Computed values

Within r²SCAN, Zn2PdMg (space group I4/mmm) is found to have a lowest optical phonon frequency at Γ (imaginary shown as negative) of 117.7 cm^-1, a phonon contribution to the basal-plane electrical resistivity at 300 K of 6.558 μΩ·cm, a phonon contribution to the c-axis resistivity at 300 K of 11.25 μΩ·cm, a λe-ph of 0.279 and an electronic mean free path at T = 300 K of 17.55 nm. Within PET-OMat-S (machine-learned potential), SnInAg10 (space group C2/m) ((001)-plane biaxial strain: -1.5%) is found to have a lowest optical phonon frequency at Γ (imaginary shown as negative) of 55.71 cm^-1. Within r²SCAN, Ca3BaO4 (space group Cmmm) is found to have a lowest optical phonon frequency at Γ (imaginary shown as negative) of 99.72 cm^-1. Within GGA-PBEsol, Sn2Rh (space group Fm-3m) is found to have a lowest optical phonon frequency at Γ (imaginary shown as negative) of 143.0 cm^-1.